Simulation summary

We ran PBEsol+DMFT on La3Mn4Sn4 (Immm) (remark: not the ground state) and found that its maximum dynamically screened moment of a d shell in the paramagnetic state is 3.757 μB and its highest instantaneous on-site magnetic moment of the d electrons is 3.853 μB.